Simulation summary

formula & symmetry & system & method & remark & result \\
\hline
zabuyelite (lithium carbonate) & C2/c & - & DFT-PBE & - & conduction-band effective mass 1.86 m0 \\
tetragonal Fe4Co3Ni intermetallic & P4/mmm & ordered, space group P4/mmm, 33% unlike pairs & PET-OMat-S (machine-learned potential) & - & V/N 11 Å³ per atom \\
monoclinic ordered CoGe0.5Si0.5 & P21 & uniaxially strained by +1.2% along [001] & PET-MAD-S 1.6+D3(BJ) (machine-learned potential) & without LO-TO splitting & highest optical phonon frequency at Γ 430 cm-1 \\
cubic manganese ditelluride & Pa-3 & - & DFT-PBE & - & total magnetic moment per atom 0.4 μB per atom \\